DFT results

1. orthorhombic NaCaBe₄As₄ (space group Cmmm): r2SCAN+rVV10 computed bandgap 0.00 eV
2. orthorhombic K₂TiS₃ (space group Cmcm): DD-r2SCANH computed bandgap 2.68 eV